DFT results

## Mg3Y3AuCu2 (space group No. 189)
PET-OMAD-S (machine-learned potential) results
formation energy: -0.4 eV/atom

## SrCaScAgTe4 (space group P2/m)
HSE06 results
theoretical band gap: 1.1 eV

## InGa5TeSe5 (space group No. 8), atomically thin sheet, 2-layer slab
PBEsol+D3 results
remark: doubtful
ionization energy: 5.1 eV

## MgBe7C4 (space group P-43m)
SG4 results
hole mass (harmonic mean over directions): 0.347 m_e
shear modulus (Hill average): 147.6 GPa
Young's modulus (Hill average): 349.6 GPa
highest zone-centre vibration of the computed cell: 888.2 cm⁻¹
energy of mixing from Mg2C and Be2C in the Fm-3m structure: 176.4 meV/atom
Poisson's ratio (Hill average): 0.184

## Cu4MnTe4 (space group No. 121)
r2SCAN results
net magnetic moment: 0.4 μB/atom

## TiCoGe (space group P31m), Mo substituting for Ge (next to 3 Co and 6 Ti), 1 in 9
r2SCAN+rVV10 results
density of states within about 0.4 eV of the Fermi level: 0.716 states/eV per atom
spin polarisation near the Fermi level: 0.57 %
net spin moment of the cell: 1.932 μB
largest spin moment on one atom: 0.587 μB

## ZrP2O6F2 (space group P-3m1), sheet, 1 layer
SevenNet-0+D3(BJ) (machine-learned potential) results
formation energy: -2.7 eV/atom

## MgRuNiAl (space group F-43m), (110) surface, 8.4 Å film
optB88-vdW results
remark: doubtful: it includes the strain energy of another functional's geometry
surface energy: 2.0 J/m2

## Au3Cd5 (space group C2/c), Zn substituting for Cd (6-fold site), 1 in 20
r2SCAN results
density of states within about 0.4 eV of the Fermi level: 0.215 states/eV per atom

## W2Mo2Ir3Pt (space group No. 25), neutral tungsten vacancy (V(W)), supercell size: 32 atoms
PBEsol results
density of states within about 0.4 eV of the Fermi level: 0.694 states/eV per atom

## Cu6NbO8 (space group Fm-3m), neutral O vacancy, 30-atom cell
r2SCAN results
density of states within about 0.4 eV of the Fermi level: 0.402 states/eV per atom

## Ta8Ni (100) surface (space group No. 139), 9.5 Å thick layer
HSE06 results
density of states within about 0.2 eV of the Fermi level: 0.716 states/eV per atom

## PdPt3Cu4 (space group Im-3m)
PBEsol results
theoretical band gap: 0.0 eV

## SnGe3 (space group No. 8), germanium-site phosphorus (P(Ge)) (site 4 of 12), 1 out of 36
r2SCAN+SOC results
density of states within about 0.4 eV of the Fermi level: 0.106 states/eV per atom

## MgGeSb2 (11-20) surface (space group No. 156), 6.6 Å thick layer
r2SCAN results
work function: 5.0 eV

## Nb4NiInC2 (space group No. 187)
PBEsol results
volume: 14 Å³/atom

## In3AlP2Sb2 (space group No. 1), aluminum-site gallium (Ga(Al)) (next to 3 P and 1 Sb), 1 out of 4
PBEsol results
remark: doubtful: it includes the strain energy of another functional's geometry
substitution energy: 0.3 eV

## Cd4Zn3S5Te2 (space group No. 160), neutral sulfur vacancy (V(S)) (site 1 of 5), 42-site supercell, all Δμ = 0 relative to the elemental phases
r2SCAN results
formation energy: 2.9 eV

## Cs2Ni3S4 (space group No. 69)
SevenNet-0+D3(BJ) (machine-learned potential) results
bulk modulus: 26 GPa

## TeS2 (space group C2)
r2SCAN+D3(BJ) results
remark: doubtful: it relaxed to a cell whose proportions differ from the given one's by over 8%
mean electron effective mass: 0.78 m_e

## HfZrGa2 (110) surface (space group No. 109), 8.1 Å thick layer
PBEsol results
work function: 4.4 eV

## Ru6CoAg (space group No. 123), neutral silver-on-cobalt antisite (Ag(Co)), 32-site supercell, all Δμ = 0 relative to the elemental phases
optB88-vdW results
remark: doubtful: it includes the strain energy of another functional's geometry
formation energy: 2.3 eV

## BaCaCdSb2 (space group No. 36), neutral antimony-on-cadmium antisite (Sb(Cd)), 30-site supercell, all Δμ = 0 relative to the elemental phases
BLYP results
remark: doubtful: it includes the strain energy of another functional's geometry
formation energy: 1.8 eV

## ScTe (scandium monotelluride) (space group No. 194)
TM results
density of states within about 0.4 eV of the Fermi level: 0.640 states/eV per atom